{"compound": "Mo(s) growth from the gas-phase reactants MoBr4 + 2 H2 with 4 HBr as the gaseous by-product", "method": "ωB97M-V with measured sublimation enthalpies", "remark": "this method missed its lab check", "298 K reaction enthalpy [eV]": -0.33}
{"compound": "net reaction IrCl(CO)3(g) + 2Al(CH3)3(g) = IrAl(s) + Al(CH3)2Cl(g) + 3CO(g) + 4CH3(g)", "method": "ωB97M-V with measured sublimation enthalpies and rev-vdW-DF2's formation energy of the solid", "remark": "this method missed its lab check", "298 K reaction enthalpy [eV]": 5.05}
{"compound": "reaction Ir(EtCp)(cod)(g) + 9/4 CH3OH(g) → Ir(s) + 15/2 C2H4(g) + 9/4 CO(g)", "system": "cod: 1,5-cyclooctadiene", "method": "ωB97M(2) with measured sublimation enthalpies", "remark": "the same calculation in ωB97M-V missed its lab check", "298 K reaction enthalpy [eV]": 5.64}
{"compound": "reaction Rh(hfac)(CO)2(g) + 2 NH3(g) → Rh(s) + CF3CHO(g) + 2 HCN(g) + 3 CO(g) + 1/2 H2(g) + 3 HF(g)", "system": "hfac: hexafluoroacetylacetonate", "method": "CCSD(T) with measured sublimation enthalpies", "298 K reaction enthalpy [eV]": 3.01}